First-principles data

CdNpVO6 (space group C2/c) by r2SCAN → conduction-band effective mass 1.80 m_0
Ba₂La₃Cr₃Ti₂O₁₅ (space group No. 65) by r2SCAN+U → conduction-band effective mass 2.60 m_0
K₂Pt(NO₂)₄Cl₂ (space group No. 14) by r2SCAN → conduction-band effective mass 2.40 m_0
CaAg₂GaF₈ (space group No. 10) by r2SCAN → conduction-band effective mass 13.00 m_0
AgTaCl₆ (space group No. 148) by r2SCAN+rVV10 → conduction-band effective mass 1.90 m_0
NaVF₄ (space group No. 14) by r2SCAN+U → conduction-band effective mass 15.00 m_0
Sr₄PbPt₄O₁₁ (space group No. 2) by r2SCAN → conduction-band effective mass 0.74 m_0
Tm₄O₄(BO₃)Cl (space group No. 14) by r2SCAN → conduction-band effective mass 4.40 m_0
C2H6KO10P2V2 (space group P-1) by r2SCAN+U+rVV10 → conduction-band effective mass 26.00 m_0
CaBePF (space group No. 129) by r2SCAN → conduction-band effective mass 0.48 m_0
C22H28N4O6 (space group P-1) by r2SCAN+rVV10 → conduction-band effective mass 3.10 m_0
Cs₃AuO (caesium auride oxide) (space group No. 194) by r2SCAN+rVV10 → conduction-band effective mass 0.52 m_0